Calculated properties

| Formula | Space group | Functional | Remark | Net magnetic moment [μB/atom] |
|---|---|---|---|---|
| cesium sodium gadolinium chloride | #225 | PBE | - | 0.70 |
| Cs$_{3}$LaCl$_{6}$ | #14 | PBE | - | 0.00 |
| NbPtIn | #189 | r2SCAN | - | 0.00 |
| Fe$_{6}$O$_{5}$Cl$_{8}$ | #8 | r2SCAN+U | - | 0.00 |
| trihafnium tetranitride | #65 | PBE | - | 0.00 |
| Th$_{6}$ScNi$_{3}$ | #186 | LDA | - | 0.00 |
| rubidium hexabromoplatinate(IV) | #164 | r2SCAN+rVV10 | - | 0.00 |
| praseodymium oxide iodide | #129 | rev-vdW-DF2 | 4f moments left out | 0.00 |
| MoTcFeB$_{2}$ | #65 | PBE | - | 0.00 |
| potassium tetrachlorogallate | #82 | r2SCAN+rVV10 | - | 0.00 |
| GdPd$_{2}$Pb | #225 | PBE | - | 0.00 |
| ScPtGa$_{2}$ | #63 | r2SCAN | - | 0.00 |